When a bilayer of GaSe-type GaInSe2 (Se-In-Ga-Se from the bottom) on ZrSe2 in AbC CbbC stacking (sites lettered from the bottom, anions in capitals, strained to a common lattice) is calculated with optB86b-vdW (remark: not checked against measurements; sensitive to the choice of valence shells), the energy relative to AbC AccA stacking is 78.09 meV per unit cell and the interlayer spacing between the facing atomic planes is 3.627 Å.

When an antiparallel bilayer of GaSe-type AlSe on ZrS2 with its upper layer shifted 7/12 of the cell's long diagonal from AbC CbbC stacking (sites lettered from the bottom, anions in capitals, strained to a common lattice, AbC AccA is at 1/3) is calculated with r2SCAN+rVV10 (remark: not checked against measurements), the energy relative to AbC AccA stacking is 16.53 meV per unit cell, the interlayer spacing between the facing atomic planes is 3.281 Å and the electrostatic potential step (vacuum above minus below) is 52.2 mV.

We ran optB86b-vdW on an antiparallel bilayer of GaSe-type AlS on HfS2 in AbC CbbC stacking (sites lettered from the bottom, anions in capitals, strained to a common lattice) (remark: not checked against measurements) and found that its energy relative to AbC AccA stacking is 66.05 meV per unit cell, its interlayer spacing between the facing atomic planes is 3.592 Å and its electrostatic potential step (vacuum above minus below) is 147.0 mV.